Simulation summary

crystal & space group & case & functional & bond length B-Si (the shortest at the defect, 64-site cell, one k-point) [Å] \\
\hline
diamond cubic silicon & Fd-3m & B interstitial, trigonal C_3v center, charge q = +1 & PBEsol at r²SCAN's lattice & 2.043 \\